First-principles data

When an O atom (bonded to 2 Ga and 1 Zn; 3.11 Å from the defect) at interstitial H (charge -1; as a hydroxyl; nearest metals Ga at 2.4 Å, Zn at 2.5 Å, Ga at 2.5 Å, Zn at 2.7 Å and Zn at 2.8 Å) in amorphous InGaZnO4 cooled from the melt at 3 K/ps is calculated with r2SCAN (remark: not checked against measurements; a learned potential made the glass; it may ionize in a larger cell; metals trap two of the electrons, and in HSE06 such forms are almost never as stable as charge +1; includes a lasting rearrangement of the glass; without the cell's charged background, about 0.2 eV higher per unit of positive charge; with the core hole its sign may differ), the O 1s binding energy shift in the initial-state approximation, relative to the O mean in the pristine film is 0.65 eV and the change in the atom's initial-state O 1s binding energy on introducing the defect is 0.15 eV.